Q: What does r²SCAN give for the (110) surface of AgSbO3 [F-43m]?
A: The ionization energy is 6.40 eV.

Q: What does r²SCAN give for intermetallic Ti₂MnCu₂Zn₂ [I4/mmm, #139]?
A: The shear modulus is 63 GPa and the Young's modulus is 165 GPa.

Q: What does r²SCAN give for CLaO₄Rb [P-6m2, #187]?
A: The density is 4.37 g/cm³, the energy above competing phases is 62 meV/atom and the cohesive energy is 5.85 eV/atom.

Q: What does LDA give for W2Pt [P4/nmm]?
A: The shear modulus is 116 GPa and the Young's modulus is 313 GPa.